formula  space group  case  functional  remark  result
aqueous-phase scission of the silicon–oxygen bond in Si(OH)3-OSiH3 (a molecular model for SiO2) by HCl  -  3 more explicit waters, c(etchant) = 1 mol/L, etchant preassembled, direct reaction with no adduct, alternative to the lowest route found  PBE0-D3(BJ)/SMD//B3LYP-D4  this method missed its lab check  ΔG‡ at 25 °C (maximum rise in G from the reactants or any prior minimum) 97.2 kJ/mol
amorphous indium gallium zinc oxide with an atomic ratio of In:Ga:Zn = 2:1:3  -  Zn atom (bonded to 4 O at 1.92 to 2.07 Å) (the highest in coupling of 3 such), quenched sample no. 2, free of defects  HSE06 on r2SCAN geometries  such values missed their lab check; a learned potential made the glass  ⁶⁷Zn C_Q 24.5 MHz
Al(N(CH3)2)(CH3)2 adsorbed on Mo(321)  -  -  rev-vdW-DF2  this method missed its lab check on binding energies; some starts fell apart, so it may be short-lived  harmonic Gibbs free energy of adsorption at 10 Pa and 200 °C -1.53 eV; harmonic Gibbs free energy of adsorption at 10 Pa and 300 °C -1.23 eV; harmonic Gibbs free energy of adsorption at 10 Pa and 400 °C -0.92 eV
Zn-Si co-doped wurtzite Al0.75Sc0.25N with 4.17% Zn and 4.17% Si on the cation sites  -  relaxed lattice parameters and positions (zero stress), one Al32Sc12Si2Zn2N48 SQS, no configurational averaging  DFT-PBEsol  the same calculation in HSE06 missed its lab check  calculated band-gap energy (counting any defect levels) 2.90 eV
isolated neutral Ti–Ta diatomic system  -  lowest electronic state found, head-on collision, vs. center-of-mass energy  scalar-relativistic Hartree-Fock  not checked against measurements; lacks spin-orbit coupling, which matters here  distance of closest approach at 3 eV 1.980 Å; distance of closest approach at 10 eV 1.584 Å; distance of closest approach at 30 eV 1.333 Å; distance of closest approach at 100 eV 1.067 Å
m-zirconia  -  nearest-neighbor H_i–Si_Zr pair, charge -1, atom: O with 1 Si at 1.63 Å and 2 Zr at 2.12 to 2.22 Å, 1.6 Å from the defect  r2SCAN ΔSCF  such values missed their lab check  O 1s XPS chemical shift vs. the equivalent site in the defect-free crystal 0.97 eV; O 1s XPS chemical shift vs. the mean of all oxygen sites in the defect-free crystal 0.74 eV; O 1s initial-state CLS vs. the equivalent site in defect-free bulk 0.38 eV; ΔEB(O 1s) due to final-state effects (vs. the same site in the pristine host) 0.59 eV
amorphous indium gallium zinc oxide with an atomic ratio of In:Ga:Zn = 2:1:1  -  Ga atom (bonded to 5 O; 3.26 Å from the defect) at interstitial H (charge -1; as a hydroxyl; nearest metals In at 2.5 Å, In at 2.7 Å, Zn at 2.8 Å, Zn at 2.8 Å and In at 2.9 Å)  DFT-r2SCAN  not checked against measurements; a learned potential made the glass; the structure isn't a minimum in HSE06; metals trap two of the electrons, and in HSE06 such forms are almost never as stable as charge +1; includes a lasting rearrangement of the glass; without the cell's charged background, about 0.2 eV higher per unit of positive charge; with the core hole its sign may differ  Ga 1s binding energy shift without final-state effects, relative to the Ga average in the defect-free film -0.04 eV; defect-induced initial-state shift in the Ga 1s binding energy of the same atom 0.41 eV
reaction hfac* → CHC(CF3)O* + CF3CO* on Ru(0001)  -  hfac: hexafluoroacetylacetonate  harmonic transition-state theory on RPBE//rev-vdW-DF2  -  log10(k1/s⁻¹), forward step, T = 200 °C 8.8; log10(k1/s⁻¹), forward step, T = 300 °C 9.7; log10(k1/s⁻¹), forward step, T = 400 °C 10.3; log10(k_rev/s⁻¹) at 300 °C, per site at unit coverages 5.5
bare (111)-oriented iridium surface  -  I atom (in I2Ti; bonded to Ti, and to Ir of the surface; one of 2 alike) of reacted TiI4 (split into I2Ti (on Ir) and 2 × I (on Ir)), 0.98 nm⁻² coverage  RPBE ΔSCF on r2SCAN+rVV10 geometries  not checked against measurements; other products may be lower  core-level I 3d5/2 binding-energy shift (relative to I bonded to Ti in gaseous titanium tetraiodide, after adding the adsorbate-free surface's work function) -1.17 eV
amorphous HfO2 on amorphous SiO2  -  O vacancy with added F (charge -1; 1.6 Å into the amorphous HfO2 from the interface; nearest its centre are F at 0.0 Å, Hf at 2.1 Å and Hf at 2.2 Å) in a stack  PBEsol on HSE06 geometries  atoms' shifts narrowly missed their lab check; one small model of the interface; includes a wider rearrangement of the stack; atoms move off their sites  initial-state Hf 4f binding energy shift due to the defect, for a single atom 2.6 Å from the defect centre -0.04 eV; initial-state O 1s binding energy shift due to the defect, for a single atom 2.7 Å from the defect centre -0.44 eV; initial-state O 1s binding energy shift due to the defect, for a single atom 2.8 Å from the defect centre -0.37 eV; initial-state O 1s binding energy shift due to the defect, for a single atom 2.9 Å from the defect centre -0.42 eV; initial-state Hf 4f binding energy shift due to the defect, for a single atom 3.2 Å from the defect centre -0.50 eV; initial-state O 1s binding energy shift due to the defect, for a single atom 3.3 Å from the defect centre -0.10 eV
gas-phase dissociative electron attachment e⁻ + BMe2Br → BMe2⁻ + Br  -  -  CCSD(T)//ωB97X-D3(BJ)  not checked against measurements  reaction threshold energy from thermochemistry at 0 K 4.37 eV
methylated amorphous SiO2 as a model for SiOCH, with 2.8 Si–CH3 nm⁻² and 1.4 OH nm⁻²  -  reaction O-[C3H9Si]* + HfCl4 → O-HfCl3* + [C3H9Si]Cl at a full inhibitor layer of (dimethylamino)trimethylsilane (bound by SiMe3(NMe2) + H* → SiC3H9* + C2H7N; 0.7 per nm²), 1.45 nm² surface unit cell, gas-phase pressure of 10 Pa  transition-state theory on optB88-vdW//r2SCAN+rVV10  not checked against measurements; one patch of a glass that a learned potential made; the slab may have a lower form; with estimated vibrations  log k (base 10, k in s⁻¹) for the surface reaction from the adsorbed state at 250 °C -0.3
amorphous oxide of In and Zn in the atomic ratio 1:3  -  O atom (bonded to 4 Zn; 2.86 Å from the defect) at interstitial H (charge -1; as H on metal; nearest metals Zn at 1.7 Å, Zn at 1.8 Å, In at 2.7 Å, Zn at 2.7 Å and Zn at 2.9 Å)  DFT-r2SCAN  not checked against measurements; a learned potential made the glass; usually not the lowest form at this charge; without the cell's charged background, about 0.2 eV higher per unit of positive charge; with the core hole its sign may differ  O 1s binding energy shift without final-state effects, relative to the O average in the defect-free film -0.10 eV; defect-induced initial-state shift in the O 1s binding energy of the same atom -0.07 eV
perovskite SrHfO3 with 1 Y for Hf and 1 Nb for Hf in 8 formula units  -  lowest arrangement found, stress-free, space group P-1, pseudocubic axes a ≤ b ≤ c, single domain at 0 K and fixed strain  DFT (LDA)  the same calculation in r2SCAN+rVV10 missed its lab check  ⟨εs⟩ 36.5; static dielectric tensor component εaa 42.5; static dielectric constant along b 37.8; static permittivity parallel to the c axis 29.3
CCN on Si-terminated MnP-type RhSi(011), axes b < a < c  -  -  r2SCAN+rVV10//rev-vdW-DF2  the same calculation in rev-vdW-DF2 missed its lab check  formation energy relative to CH4(g), NH3(g) and H2(g) 5.26 eV
h-BN  P63/mmc  interstitial H next to interstitial H, at the measured lattice, charge 0, nearly C2h symmetry  DFT-PBEsol  -  d(H–H) at the defect 0.757 Å
gallium nitride  P6_3mc  WZ structure, constant hydrostatic P = 4 GPa, tension ∥ [2-1-10], other σij relaxed, σ and ε referenced to the hydrostatic state at P  DFT-r2SCAN  -  true stress at 1% tensile strain 2.97 GPa; true stress at 2.5% tensile strain 7.26 GPa; true stress at 5% tensile strain 14.0 GPa; true stress at 7.5% tensile strain 19.9 GPa; true stress at 10% tensile strain 25.1 GPa; true stress at 12.5% tensile strain 29.5 GPa
Si3H8 on Si-terminated C54 TiSi2(111) with 8.8 preadsorbed Si atoms per nm²  -  A = 1.36 nm²  r2SCAN+rVV10//rev-vdW-DF2  the same calculation in rev-vdW-DF2 missed its lab check on clean surfaces  E_ads (negative if bound) -0.47 eV
α-AlF3(01-12) at its fivefold site  -  reaction Al(HCOO)2* + F* + HCOOH(g) → Al(HCOO)3* + HF(g) at a top Al atom (originally bonded to 5 F), 1.92 nm² cell  HSE06-D3(BJ)//r2SCAN+rVV10  not checked against measurements; a state may be metastable  reaction energy of the ligand's uptake 1.21 eV
H-covered Si(001)-2×1, strained by +1.5% in its plane  -  neutral C atom on Si's site, 2.44 nm² cell  RPBE//r2SCAN+rVV10  r2SCAN+rVV10 missed its lab check  segregation energy from layer 9 to layer 6, negative if favorable -0.03 eV
gaseous SbCl2⁻  -  singlet, anion of: antimony dichloride  PBE0-D3(BJ)//ωB97X-D3(BJ)  a ground state's spin is unsure  electronic energy of the triplet state with respect to the singlet state -0.04 eV
Cu  Fm-3m  Ir on Cu's site  LAK + defect scattering theory  -  residual resistivity per atomic percent in the dilute limit 5.43 μΩ cm per at.%
amorphous HfO2 with 6.7 OH per nm²  -  trichloro(cyclopentadienyl)hafnium adsorbed on a full inhibitor layer of (dimethylamino)trimethylsilane (bound by SiMe3(NMe2) + H* → SiC3H9* + C2H7N; 2.5 per nm²), 1.19 nm² cell  rev-vdW-DF2//r2SCAN+rVV10  not checked against measurements; one patch of a glass that a learned potential made  molecular adsorption energy (negative if bound) -0.63 eV
gaseous SiF3⁺  -  singlet, cation of: silicon trifluoride  ωB97X-D3(BJ)  -  vibrational zero-point energy 0.262 eV